SrPdH6 (space group F-43m) / r2SCAN+rVV10 / G: 9 GPa / Young's modulus: 24 GPa